Calculated properties

## transition state in the aqueous cleavage of the Si-F bond of Si(SiH3)3-F (a cluster model of silicon after a halogen's etch) by acid hydrolysis with H3O⁺, 6 further explicit waters, etchant at 1 mol/L, direct path with no adduct; at this point: Si-O forms, Si-F breaks and 2 H transfers
ωB97M-V/SMD//B3LYP-D4 results
Si–F(leaving group) Wiberg bond index: 0.27
IAO charge on the central Si atom: 0.51 e
intrinsic atomic orbital (IAO) charge of the departing fluorine: -0.64 e
Si-O Wiberg bond order (forming bond): 0.48